Computed values

gamma-MgH2, -2% biaxial strain in the (001) plane | vdW-DF-cx | hole effective mass mh* harmonically averaged over directions: 1.465 m0 | elastic strain energy: 2.563 meV per atom | direction-averaged in-plane stress σip (positive for tension): -2.090 GPa